Simulation summary

compound; symmetry; case; method; remark; result
tetragonal WO3; No. 130; +2.4% uniaxial strain along [100]; SevenNet-l3i5 (machine-learned potential); -; "strain-induced change in total energy 3.749 meV atom⁻¹; uniaxial stress (tension positive) 3.954 GPa"
CaPb3; No. 221; -3% biaxial strain in the (001) plane; PET-OMat-S (machine-learned potential); -; "strain-induced change in total energy 4.750 meV atom⁻¹; average in-plane stress (σxx + σyy)/2 (tensile > 0) -0.951 GPa"
Hg3SeTe2; No. 119; +2.4% shear strain between [100] and [001]; DFT (LDA); -; "strain-induced change in total energy 1.163 meV atom⁻¹; shearing stress (τ) 0.493 GPa"
SnAs4Se7; No. 164; -1.2% uniaxial strain along [11-20]; r²SCAN+rVV10; -; "strain-induced change in total energy 0.942 meV atom⁻¹; uniaxial stress (tension positive) -1.051 GPa"
CdHg3Zn3Te7; No. 160; -2.4% biaxial strain in the (0001) plane; DFT-PBEsol; -; "strain-induced change in total energy 9.632 meV atom⁻¹; average in-plane stress (σxx + σyy)/2 (tensile > 0) -2.011 GPa"
TeBr; No. 12; +2.25% shear strain between [010] and [100]; rev-vdW-DF2; -; "strain-induced change in total energy 0.711 meV atom⁻¹; shearing stress (τ) 0.303 GPa"
ordered Zr0.75Ti0.25Se2; No. 65; -1.5% uniaxial strain along [010]; DFT-PBEsol; -; "strain-induced change in total energy 2.441 meV atom⁻¹; uniaxial stress (tension positive) -2.012 GPa"
CaEuFe4Si4; No. 65; -3% biaxial strain in the (010) plane; DFT-PBEsol; doubtful; strain-induced change in total energy 13.37 meV atom⁻¹
Ba3MoO6; C2/m; +4.5% shear strain between [100] and [010]; PET-MAD-S 1.6 (machine-learned potential); -; "strain-induced change in total energy 1.202 meV atom⁻¹; shearing stress (τ) 0.561 GPa"
B20 RuSi; -; +0.8% uniaxial strain along [110]; DFT-PBEsol; -; "strain-induced change in total energy 0.763 meV atom⁻¹; uniaxial stress (tension positive) 2.367 GPa"
W3GaC2; P63/mmc; -2.4% biaxial strain in the (0001) plane; PET-MAD-S 1.6 (machine-learned potential); -; "strain-induced change in total energy 6.922 meV atom⁻¹; average in-plane stress (σxx + σyy)/2 (tensile > 0) -3.096 GPa"
Cs2PoI6; No. 225; +4.5% biaxial strain in the (110) plane; PET-MAD-S 1.6 (machine-learned potential); -; "strain-induced change in total energy 11.28 meV atom⁻¹; average in-plane stress (σxx + σyy)/2 (tensile > 0) 0.748 GPa"
V6MnCo; No. 65; -0.75% biaxial strain in the (010) plane; PET-OMat-S (machine-learned potential); -; "strain-induced change in total energy 1.658 meV atom⁻¹; average in-plane stress (σxx + σyy)/2 (tensile > 0) -2.842 GPa"
ordered Hg0.8Zn0.2Se0.8Te0.2; No. 44; -1% biaxial strain in the (001) plane; SevenNet-l3i5 (machine-learned potential); -; "strain-induced change in total energy 0.727 meV atom⁻¹; average in-plane stress (σxx + σyy)/2 (tensile > 0) -0.382 GPa"
elpasolite Cs2AgBiCl6; -; -2.25% biaxial strain in the (001) plane; SevenNet-0 (machine-learned potential); -; "strain-induced change in total energy 2.826 meV atom⁻¹; average in-plane stress (σxx + σyy)/2 (tensile > 0) -0.720 GPa"
ordered Cd0.5Zn0.5Te; No. 160; -1% biaxial strain in the (0001) plane; bond-order (force field); -; "strain-induced change in total energy 1.139 meV atom⁻¹; average in-plane stress (σxx + σyy)/2 (tensile > 0) -0.667 GPa"
Sc5SiTe4; No. 87; +3% biaxial strain in the (001) plane; PET-OMAD-S (machine-learned potential); -; "strain-induced change in total energy 20.59 meV atom⁻¹; average in-plane stress (σxx + σyy)/2 (tensile > 0) 4.239 GPa"
wolframite-type MgWO4; P2/c; -1% uniaxial strain along [010]; DFT-r2SCAN; -; "strain-induced change in total energy 0.702 meV atom⁻¹; uniaxial stress (tension positive) -1.843 GPa"
InGaZnO4; No. 160; +4.5% shear strain between [11-20] and [1-100]; DFT-PBEsol; -; "strain-induced change in total energy 4.084 meV atom⁻¹; shearing stress (τ) 2.508 GPa"
Ba2SrIn2As4; No. 12; +2.4% biaxial strain in the (001) plane; DFT-PBEsol; -; "strain-induced change in total energy 7.271 meV atom⁻¹; average in-plane stress (σxx + σyy)/2 (tensile > 0) 1.615 GPa"
MnTe; F-43m; -1.5% biaxial strain in the (111) plane; DFT (LDA); -; "strain-induced change in total energy 2.303 meV atom⁻¹; average in-plane stress (σxx + σyy)/2 (tensile > 0) -0.772 GPa"
Cd2HgZnTe4; Cm; +1.5% shear strain between [001] and [010]; DFT-PBEsol; -; "strain-induced change in total energy 0.414 meV atom⁻¹; shearing stress (τ) 0.269 GPa"
Y2GaAl4Si; Amm2; +1.5% biaxial strain in the (001) plane, other dimensions held; DFT-HSE06; doubtful; strain-induced change in total energy 4.097 meV atom⁻¹
Ag5Al4; No. 2; -0.75% uniaxial strain along [001]; EAM (force field); -; "strain-induced change in total energy 0.286 meV atom⁻¹; uniaxial stress (tension positive) -0.738 GPa"
Al4SiO8; No. 12; -2.4% biaxial strain in the (001) plane; rigid-ion Morse (force field); -; "strain-induced change in total energy 11.98 meV atom⁻¹; average in-plane stress (σxx + σyy)/2 (tensile > 0) -8.393 GPa"
Zn7S3Se4; No. 44; +1% biaxial strain in the (001) plane, other dimensions held; MACE-MPA-0+D3(BJ) (machine-learned potential); -; "strain-induced change in total energy 1.954 meV atom⁻¹; average in-plane stress (σxx + σyy)/2 (tensile > 0) 1.429 GPa"
double perovskite LiLa2NbO6; -; +2.4% biaxial strain in the (001) plane; DFT-r2SCAN; -; "strain-induced change in total energy 6.574 meV atom⁻¹; average in-plane stress (σxx + σyy)/2 (tensile > 0) 3.485 GPa"
SiO2; No. 230; -1.5% biaxial strain in the (111) plane; BKS (force field); -; "strain-induced change in total energy 2.475 meV atom⁻¹; average in-plane stress (σxx + σyy)/2 (tensile > 0) -1.376 GPa"
Hf2W7; No. 164; -1% biaxial strain in the (0001) plane; PET-OMAD-S (machine-learned potential); -; "strain-induced change in total energy 3.518 meV atom⁻¹; average in-plane stress (σxx + σyy)/2 (tensile > 0) -3.418 GPa"
Sn5SSe3Te; I4mm; +2% uniaxial strain along [001], other dimensions held; DFT-PBEsol; -; "strain-induced change in total energy 2.505 meV atom⁻¹; uniaxial stress (tension positive) 1.437 GPa"
Pd7Cd; No. 225; +2.4% biaxial strain in the (110) plane, other dimensions held; PET-OMat-S (machine-learned potential); -; "strain-induced change in total energy 16.79 meV atom⁻¹; average in-plane stress (σxx + σyy)/2 (tensile > 0) 6.669 GPa"
D019 WIr3; P63/mmc; +0.8% biaxial strain in the (11-20) plane; MACE-MPA-0 (machine-learned potential); -; "strain-induced change in total energy 4.804 meV atom⁻¹; average in-plane stress (σxx + σyy)/2 (tensile > 0) 6.467 GPa"